Simulation summary

Crystal; Symmetry; Theory; Result
rhombohedral Ba2BiCl; R-3m; r2SCAN+rVV10 shifted to the HSE06 gap; "ordinary refractive index at 589 nm 2.97; real part of the refractive index for E ∥ c at 589 nm 3.28"
orthorhombic ScRu2Al; Imm2; r2SCAN; "imaginary part of the dielectric constant due to interband transitions at 3 eV 18; imaginary part of the dielectric constant due to interband transitions at 5 eV 14"
LiPtF6; R-3; r2SCAN; "lightness (L*) 47; CIE a* -8; yellowness (b*) 13; metric chroma C*ab 15"
Cs2Sc2PaTe6; C2/m; r2SCAN+rVV10; "Bader partial charge averaged over Cs sites 0.78 e; Bader partial charge averaged over Sc sites 1.71 e; Bader partial charge averaged over Pa sites 1.92 e; Bader partial charge averaged over Te sites -1.15 e"
monoclinic Ca4In3Ge4; C2/m; r2SCAN; "Bader partial charge averaged over Ca sites 1.36 e; Bader partial charge averaged over In sites -0.15 e; Bader partial charge averaged over Ge sites -1.25 e"
orthorhombic TbPd2Ga; Pnma; r2SCAN; "mean Tb Bader volume 16.8 Å3; mean Pd Bader volume 20.8 Å3; mean Ga Bader volume 14.4 Å3"
Sr7HfN6; Pbcn; r2SCAN; "hole effective mass along the a axis 5.5 m_0; hole eff. mass (c direction) 8.9 m_0; effective mass of holes in the b direction 12 m_0"
trigonal Sr3NiRu2O9; P-3m1; HSE06; theoretical minimum direct band gap 2.49 eV
Cs2KNp2O7; P-1; r2SCAN+U; V/N 19 Å3/atom
PrHI2; R3m; r2SCAN+rVV10; "first-neighbor distance r(Pr–H) 2.39 angstrom; first-neighbor distance r(Pr–I) 3.23 angstrom"
C5H3AgO3; P21/c; r2SCAN+rVV10; "first-neighbor distance r(H–C) 1.08 angstrom; first-neighbor distance r(C–O) 1.27 angstrom; closest C–C contact distance 1.36 angstrom; first-neighbor distance r(Ag–O) 2.19 angstrom"
tetragonal BaNiGa3; I4mm; r2SCAN; "Bader partial charge averaged over Ba sites 1.19 e; Bader partial charge averaged over Ni sites -0.56 e; Bader partial charge averaged over Ga sites -0.21 e"
monoclinic CuSi2P3; Cc; r2SCAN; "B/G ratio 1.59; vl 7.66 km/s; speed of sound (transverse waves) 4.48 km/s; mean sound speed 4.97 km/s; TD 566 K; minimum lattice contribution to the thermal conductivity 1.4 W/(m·K)"
CsTlZn2Cl8; R-3; r2SCAN+rVV10; "electron DOS mass mde 1.2 m_0; Nc at room temperature 3.2e+19 per cm³; energy separation to the next conduction band 3.42 eV; hole effective mass 6.7 m_0; valence-band density-of-states effective mass 12 m_0; effective valence band density of states (300 K) 1e+21 per cm³"
monoclinic YPaS4; C2/m; r2SCAN+rVV10; "E_hull 53 meV atom⁻¹; crystal binding energy relative to isolated atoms 5.91 eV per atom; D_calc 4.61 g cm⁻³; DFT+SOC formation energy -2.006 eV per atom"
orthorhombic HfWB2; Amm2; r2SCAN; "Hf 5d orbital occupancy per atom 3.1; Hf 5d-band center vs. EF (occupied states) -3.57 eV; W 5d orbital occupancy per atom 4.9; W 5d-band center vs. EF (occupied states) -3.38 eV; B 2p orbital occupancy per atom 2.5; B 2p-band center vs. EF (occupied states) -4.95 eV"